{"formula": "Cl18 Cs2 Pb1 Ta6", "sg": "R-3, rhombohedral", "xc": "r2SCAN", "energy above hull (E_hull) [meV/atom]": 0.0, "cohesive energy [eV per atom]": 4.45, "density [g/cm³]": 5.23, "formation energy E_f calculated with spin–orbit coupling (SOC) [eV per atom]": -1.646}